RuIr2Ag (space group P3m1) by r²SCAN → lowest zone-centre optic mode frequency (negative when imaginary) 57.81 cm-1
La6As2PSb3 (space group C2/m) by r²SCAN → mean bond length at the As site for 6-fold coordination 3.122 Å, mean bond length at the P site for 6-fold coordination 3.088 Å
GdNaSe2 (space group R-3m), -2.4% biaxial strain in the (0001) plane, other dimensions held by PET-OMat-S (machine-learned potential) → strain energy per atom 10.71 meV/atom, mean in-plane stress (negative in compression) -2.787 GPa
MgTiAuZn (space group F-43m), on the lattice of MgZrAuZn by PET-OMat-S (machine-learned potential) → lowest zone-centre optic mode frequency (negative when imaginary) 74.93 cm-1
SnCd2SSe2 (space group P3m1), on the lattice of Cd2ZnSSe2 by HSE06 → calculated band gap Eg 1.0 eV
Ru4Zn2GaGe (space group P4/mmm) by optB88-vdW → electronic DOS in a window of about ±0.2 eV centered on the Fermi energy 1.125 states/eV per atom
Ga5P2As2Sb (space group Imm2) by r²SCAN → theoretical density 4.968 g/cm3, average nearest-neighbour interatomic distance 2.414 Å, length of lattice vector a 4.018 Å, b lattice parameter 20.10 Å, c-axis lattice parameter 5.646 Å, mean distance between the gallium site and the 4 closest atoms 2.459 Å
Ge2ZrTiO8 (space group Imm2), on the lattice of Hf2ZrTiO8 by r²SCAN → calculated smallest valence-to-conduction band gap at the same k-point 1.515 eV
PdOsAs (space group F-43m) by PBEsol → electronic DOS in a window of about ±0.2 eV centered on the Fermi energy 0.415 states/eV per atom, mean Fermi velocity ⟨vF⟩ 7.464 10⁵ m/s
Cd3Mg2S4Se (space group R3m), +0.75% biaxial strain in the (10-10) plane by DSH → calculated smallest valence-to-conduction band gap at the same k-point 2.659 eV
Zn2Fe2La4BC (space group I4/mmm) by MACE-MPA-0 (machine-learned potential) (remark: without LO-TO splitting) → top zone-centre optical mode 721 cm-1
GaCoRe2 (space group F-43m) by r²SCAN → net magnetic moment μ 0.5 Bohr magnetons per atom